{"compound": "HfZrO₄ (HZO)", "space_group": "Pc, no. 7", "system": "aluminum–lanthanum defect pair (Al(Zr)–La(Hf)), polar orthorhombic phase, Hf and Zr in alternate (001) planes, charge -1, spin 1/2, about C1 symmetry, nucleus: O with 2 Hf at 2.04 to 2.14 Å and 1 Zr at 2.16 Å, 4.6 Å from the atom with the most spin", "method": "HSE", "remark": "this charge is never the stable one", "principal component of A(¹⁷O) with the smallest absolute value [MHz]": -0.06, "¹⁷O principal hyperfine coupling constant (middle by magnitude) [MHz]": 0.11, "¹⁷O HFC principal value A_ii (greatest in magnitude) [MHz]": -14.1, "core-polarization contribution to the ¹⁷O isotropic hyperfine coupling constant [MHz]": 3.84}